Calculations on a substitutional Sc impurity at the Zr site paired with a substitutional Si impurity at the Zr site (Sc_Zr–Si_Zr) in monoclinic ZrO2 (P21/c, monoclinic) (q = -1, point group C1) with r²SCAN yield a mean distance from Si to 3 O neighbours (for the defect's Si) of 1.648 Å and a net spin moment of 0 μB.
Calculations on a substitutional N impurity at the O site paired with a substitutional Si impurity at the Ga site (N_O–Si_Ga) in beta-Ga2O3 (C2/m, monoclinic) (charge 0, at a 4-fold site of O and a 4-fold site of Ga, Cs symmetry) with RPBE at r2SCAN's lattice yield a mean distance from Si to 3 O neighbours (for the defect's Si) of 1.677 Å and a bond length N-Si (at the defect) of 1.709 Å.
With r²SCAN, we obtain for a substitutional N impurity at the O site paired with a substitutional Si impurity at the La site (N_O–Si_La) in A-La2O3 (q = +2, 4-coordinate O site, point group C1) a mean distance from Si to 3 O neighbours (for the defect's Si) of 1.664 Å, a bond length N-O (at the defect) of 1.530 Å and a net spin moment of 0 μB.